Simulation summary

DFT-r2SCAN run on Rb2Mg2Si2O7 in P-31m finished: magnetic moment = 0.0 μB per atom
DFT-r2SCAN run on La2Ni2Ag in Cmmm finished: magnetic moment = 0.0 μB per atom
DFT-r2SCAN run on TlTmTe2 in R-3m (remark: 4f moments left out) finished: magnetic moment = 0.0 μB per atom
DFT-r2SCAN run on Y3AuAl3 in Cmcm finished: magnetic moment = 0.0 μB per atom
DFT-r2SCAN run on Ni7Cu5 in Pmm2 (remark: the magnetic order is undecided) finished: magnetic moment = 0.0 μB per atom
r2SCAN+U run on LiAl(CO3)2 in R-3 finished: magnetic moment = 0.0 μB per atom
r2SCAN+rVV10 run on Mo12NiSi3 in Pmmm finished: magnetic moment = 0.0 μB per atom
DFT-r2SCAN run on Mg2Zr in I4/mmm finished: magnetic moment = 0.0 μB per atom
DFT-HSE06 run on LaNb3O9 in C2/m finished: magnetic moment = 0.0 μB per atom
r2SCAN+D4 run on Sb2S in P-3m1 finished: magnetic moment = 0.0 μB per atom
r2SCAN+U run on hollandite TiO2 in I4/m finished: magnetic moment = 0.0 μB per atom
DFT-r2SCAN run on PdAs3 in Im-3 finished: magnetic moment = 0.0 μB per atom